First-principles data

Calculations on anatase TiO2 with 1 B for Ti and 1 interstitial H in 16 formula units (lowest arrangement found, stress-free, space group P1, the ideal anatase cell's axes a ≤ b) with PBEsol (remark: not checked against measurements) yield a cell length a of 3.763 angstrom, a lattice parameter b of 3.775 angstrom, a lattice parameter c of 9.548 angstrom, a formula-unit volume of 33.90 Å³ and a maximum deviation of the cell angles from 90° of 0.9 degrees.
With LDA, we obtain for zinc blende GaN with Be on 25% of the cation sites and Zr on 25% of the cation sites (stress-free, one quasi-random Ga24Be12Zr12N48 cell) (remark: not checked against measurements) an a-axis lattice parameter of 4.452 angstrom.
With HSE06, we obtain for polar orthorhombic (Pca21) HfO2 with Sr on 3.12% of the cation sites, compensating vacancies on 1.56% of the O sites and uncompensated vacancies on 1.56% of the O sites (stress-free, one quasi-random Hf31SrO62 cell) (remark: not checked against measurements) an a-axis lattice parameter of 5.253 angstrom, a lattice constant b of 5.036 angstrom and a lattice constant c of 5.079 angstrom.
With r2SCAN, we obtain for Ca-Ti co-doped h-BN-like Al$_{0.67}$Sc$_{0.33}$N (8.33% Ca, 8.33% Ti of cation sites), constrained to be planar (zero pressure, one Al$_{24}$Sc$_{16}$Ti$_{4}$Ca$_{4}$N$_{48}$ SQS) (remark: not checked against measurements) an a-axis lattice parameter of 3.507 angstrom and a lattice constant c of 4.364 angstrom.
Calculations on rock salt Al0.67Sc0.33N with P on 2.08% of the anion sites (stress-free, one quasi-random Al32Sc16PN47 cell) with r2SCAN+rVV10 (remark: not checked against measurements) yield an a-axis lattice parameter of 4.238 angstrom.
With LDA, we obtain for Mg-W co-doped h-BN-like AlN (6.25% Mg, 2.08% W of cation sites), constrained to be planar (zero pressure, one Al$_{44}$Mg$_{3}$WN$_{48}$ SQS) (remark: not checked against measurements) an a-axis lattice parameter of 3.297 angstrom and a lattice constant c of 4.123 angstrom.
Calculations on Pca2_1 ZrO$_{2}$ with 12.5 cat.% Al clustered on adjacent cation sites and compensating V_O on 3.12% of O sites (relaxed lattice, Zr$_{28}$Al$_{4}$O$_{62}$ simulation cell) with r2SCAN (remark: not checked against measurements) yield an a-axis lattice parameter of 5.265 angstrom, a lattice constant b of 5.023 angstrom and a lattice constant c of 5.063 angstrom.
With LDA, we obtain for layered hexagonal (held flat) ZnO with Se on 2.08% of the anion sites (stress-free, Zn48O47Se cell) (remark: not checked against measurements) an a-axis lattice parameter of 3.383 angstrom and a lattice constant c of 4.469 angstrom.
With PBEsol, we obtain for Ruddlesden-Popper Sr4Ti3O10 with 2 Pb for Sr in 2 formula units (lowest arrangement found, stress-free, space group P1, the ideal Ruddlesden-Popper cell's axes a ≤ b) (remark: not checked against measurements) a cell length a of 3.882 angstrom, a lattice parameter b of 3.910 angstrom, a lattice parameter c of 28.239 angstrom, a formula-unit volume of 214.24 Å³, a mean interoctahedral B–X–B bond angle of 171.4 degrees and a maximum deviation of the cell angles from 90° of 1.4 degrees.
Calculations on rutile TiO2 with 1 Ga for Ti and 1 Cl for O in 16 formula units (lowest arrangement found, stress-free, space group Cm, the ideal rutile cell's axes a ≤ b) with r2SCAN+rVV10 (remark: not checked against measurements; the rutile cell can't hold a distortion that may lower it) yield a cell length a of 4.633 angstrom, a lattice parameter b of 4.633 angstrom, a lattice parameter c of 2.963 angstrom, a formula-unit volume of 31.78 Å³ and a maximum deviation of the cell angles from 90° of 1.9 degrees.
Calculations on Co-substituted ZnO in the zinc blende structure, with a Co cation site fraction of 8.33% (zero pressure, one Zn$_{44}$Co$_{4}$O$_{48}$ SQS) with PBEsol (remark: not checked against measurements; an electronic state is unsure) yield an a-axis lattice parameter of 4.544 angstrom.
With PBEsol, we obtain for zinc blende GaN with Be on 25% of the cation sites and Hf on 25% of the cation sites (stress-free, one quasi-random Ga24Be12Hf12N48 cell) (remark: not checked against measurements) an a-axis lattice parameter of 4.485 angstrom.
With PBEsol, we obtain for polar orthorhombic HfO$_{2}$ (space group Pca2_1) with 6.25% of the cations replaced by Ba and 12.5% by Nb (zero pressure, one Hf$_{26}$Nb$_{4}$Ba$_{2}$O$_{64}$ SQS) (remark: not checked against measurements) an a-axis lattice parameter of 5.266 angstrom, a lattice constant b of 5.060 angstrom and a lattice constant c of 5.068 angstrom.
With r2SCAN+rVV10, we obtain for Li+Ti co-substituted rocksalt GaN (cation-site fractions: 2.08% Li, 4.17% Ti) (zero pressure, one Ga$_{45}$Ti$_{2}$LiN$_{48}$ SQS) (remark: not checked against measurements) an a-axis lattice parameter of 4.213 angstrom.
With PBEsol, we obtain for an anatase TiO$_{2}$/GeO$_{2}$ (100) superlattice (2 and 2 cation planes in turn, stress-free, space group Pmna, the ideal anatase cell's axes) (remark: not checked against measurements) a cell length a of 3.731 angstrom, a lattice parameter b of 3.773 angstrom, a lattice parameter c of 9.322 angstrom and a formula-unit volume of 32.80 Å³.
Calculations on polar orthorhombic HfO$_{2}$ (space group Pca2_1) with 6.25% of the cations replaced by Ca and 6.25% by W (zero pressure, one Hf$_{28}$Ca$_{2}$W$_{2}$O$_{64}$ SQS) with r2SCAN+rVV10 (remark: not checked against measurements) yield an a-axis lattice parameter of 5.235 angstrom, a lattice constant b of 5.027 angstrom and a lattice constant c of 5.056 angstrom.
Calculations on Na-Ga co-doped h-BN-like ZnO (16.7% Na, 16.7% Ga of cation sites), constrained to be planar (zero pressure, one Zn$_{32}$Na$_{8}$Ga$_{8}$O$_{48}$ SQS) with r2SCAN (remark: not checked against measurements) yield an a-axis lattice parameter of 3.482 angstrom and a lattice constant c of 4.401 angstrom.
With LDA, we obtain for the 8-formula-unit perovskite BaZrO$_{3}$ cell containing 1 Ga in place of Zr and 1 H on interstitial sites (most favorable arrangement found, cell and ions relaxed, space group P1, referred to pseudo-cubic axes a ≤ b ≤ c) (remark: not checked against measurements) a cell length a of 4.111 angstrom, a lattice parameter b of 4.138 angstrom, a lattice parameter c of 4.143 angstrom, a formula-unit volume of 70.47 Å³, a mean interoctahedral B–X–B bond angle of 171.1 degrees and a maximum deviation of the cell angles from 90° of 0.6 degrees.
With r2SCAN, we obtain for Ca-Si co-doped h-BN-like Al$_{0.67}$Sc$_{0.33}$N (8.33% Ca, 8.33% Si of cation sites), constrained to be planar (zero pressure, one Al$_{24}$Sc$_{16}$Si$_{4}$Ca$_{4}$N$_{48}$ SQS) (remark: not checked against measurements) an a-axis lattice parameter of 3.510 angstrom and a lattice constant c of 4.301 angstrom.
With r2SCAN, we obtain for Sr-Zr co-doped h-BN-like AlN (8.33% Sr, 8.33% Zr of cation sites), constrained to be planar (zero pressure, one Al$_{40}$Sr$_{4}$Zr$_{4}$N$_{48}$ SQS) (remark: not checked against measurements) an a-axis lattice parameter of 3.411 angstrom and a lattice constant c of 4.362 angstrom.
With LDA, we obtain for Li-P co-doped h-BN-like AlN (4.17% Li, 4.17% P of cation sites), constrained to be planar (zero pressure, one Al$_{44}$Li$_{2}$P$_{2}$N$_{48}$ SQS) (remark: not checked against measurements) an a-axis lattice parameter of 3.269 angstrom and a lattice constant c of 4.097 angstrom.
Calculations on layered hexagonal (held flat) AlN with In on 12.5% of the cation sites and Gd on 12.5% of the cation sites (stress-free, one quasi-random Al36In6Gd6N48 cell) with r2SCAN (remark: not checked against measurements) yield an a-axis lattice parameter of 3.436 angstrom and a lattice constant c of 4.462 angstrom.
Calculations on a rock-salt CaO supercell with 4 of its 16 Ca atoms replaced by Mg (one quasirandom supercell, relaxed to zero stress, Cm, pseudocubic axes chosen so that a ≤ b ≤ c) with PBEsol (remark: not checked against measurements) yield a cell length a of 4.639 angstrom, a lattice parameter b of 4.639 angstrom, a lattice parameter c of 4.663 angstrom, a formula-unit volume of 25.08 Å³ and a maximum deviation of the cell angles from 90° of 0.1 degrees.
Calculations on wz-GaN with a cation-site Cr concentration of 16.7% (zero pressure, one Ga$_{40}$Cr$_{8}$N$_{48}$ SQS) with r2SCAN+rVV10 (remark: not checked against measurements) yield an a-axis lattice parameter of 3.194 angstrom and a lattice constant c of 5.146 angstrom.
With r2SCAN, we obtain for Li/Si co-doped zinc-blende AlN (8.33% Li and 16.7% Si, as fractions of cation sites) (zero pressure, one Al$_{36}$Si$_{8}$Li$_{4}$N$_{48}$ SQS) (remark: not checked against measurements) an a-axis lattice parameter of 4.346 angstrom.
Calculations on Mg-Hf co-doped h-BN-like Al$_{0.75}$Sc$_{0.25}$N (4.17% Mg, 4.17% Hf of cation sites), constrained to be planar (zero pressure, one Al$_{32}$Sc$_{12}$Hf$_{2}$Mg$_{2}$N$_{48}$ SQS) with r2SCAN (remark: not checked against measurements) yield an a-axis lattice parameter of 3.429 angstrom and a lattice constant c of 4.291 angstrom.
With r2SCAN+rVV10, we obtain for Be/Sn co-doped zinc-blende AlN (8.33% Be and 8.33% Sn, as fractions of cation sites) (zero pressure, one Al$_{40}$Be$_{4}$Sn$_{4}$N$_{48}$ SQS) (remark: not checked against measurements) an a-axis lattice parameter of 4.383 angstrom.
With PBEsol, we obtain for Mg-Ta co-doped h-BN-like GaN (4.17% Mg, 2.08% Ta of cation sites), constrained to be planar (zero pressure, one Ga$_{45}$Mg$_{2}$TaN$_{48}$ SQS) (remark: not checked against measurements) an a-axis lattice parameter of 3.323 angstrom and a lattice constant c of 4.703 angstrom.
Calculations on ZrAl3 in I4/mmm (D023 structure) with PBEsol yield an a-axis length of 3.988 angstrom and a lattice parameter c of 17.178 angstrom.
With PBEsol, we obtain for orthorhombic HfSi$_{2}$ in Cmcm, no. 63 (C49 structure, axes c < a < b) an a-axis length of 3.654 angstrom, a lattice parameter b of 14.371 angstrom and a lattice parameter c of 3.639 angstrom.
With PBEsol, we obtain for Be+Hf co-substituted rocksalt AlN (cation-site fractions: 25% Be, 25% Hf) (zero pressure, one Al$_{24}$Be$_{12}$Hf$_{12}$N$_{48}$ SQS) (remark: not checked against measurements) an a-axis lattice parameter of 4.211 angstrom.
With LDA, we obtain for polar orthorhombic (Pca21) HfO2 with Y on 3.12% of the cation sites and V on 3.12% of the cation sites (stress-free, one quasi-random Hf30YVO64 cell) (remark: not checked against measurements) an a-axis lattice parameter of 5.193 angstrom, a lattice constant b of 4.977 angstrom and a lattice constant c of 5.002 angstrom.